First-principles data

Crystal	System	Theory	Remark	TS bond length of the Ga–C bond that is cleaved [Å]	Lower bound on the size of the imaginary frequency along the reaction coordinate at the TS [cm⁻¹]
bare TiN(100)	reaction GaMe3 → GaMe2* + Me* (dissociative adsorption), 1.16 nm² cell	r2SCAN+rVV10	its electronic state is in doubt; the saddle may be that of another motion	3.61	21